| crystal | symmetry | system | method | remark | result |
|---|---|---|---|---|---|
| scheelite-type ZnSrF4 | - | - | r²SCAN | - | energy above the ground-state hull 17 meV per atom; cohesive energy Ec 4.53 eV per atom; mass per unit volume 4.41 g/cm³ |
| RuY6O12 | No. 148 | - | r²SCAN | - | net spin moment 0.11 μB per atom |
| ZnPd2CaSr | No. 44 | (0 1 1) slab, Zn termination above Pd and Ca | r²SCAN | - | vacuum work function 3.59 eV |
| WCoLa3O6S3 | No. 176 | v_S center, in the growth that favours it most | r2SCAN with HSE06 band edges | further charges may be stable | defect formation energy at the valence band maximum (q = +2) -0.86 eV; defect formation energy at the valence band maximum (q = +1) -0.52 eV; defect formation energy at the valence band maximum (q = 0) 0.56 eV |
| Cu2ZnGeS2Se2 | No. 121 | substitutionally disordered alloy | r²SCAN | - | alloy mixing energy E_mix 7.7 meV per atom; mixing enthalpy interaction parameter 0.062 eV per shared site; mass per unit volume 5.03 g/cm³; V/V_Vegard − 1 -0.1 % |
| C6H4AgN5 | No. 2 | (0 2 1) slab, H termination above AgCNH2 | r2SCAN+rVV10 | - | surface relaxation Δz of the outer H atoms (relative to the slab center, outward positive) 0.09 Å |
| GaZnAsS | No. 160 | N_S center, in the growth that favours it most | r2SCAN with HSE06 band edges | - | defect formation energy at the valence band maximum (q = 0) 1.72 eV; defect formation energy at the valence band maximum (q = -1) 1.76 eV |
| cubic V2ZrO7 | No. 205 | (1 0 0) slab, O termination above V, from the bulk band edges | HSE | - | ionization potential 9.94 eV |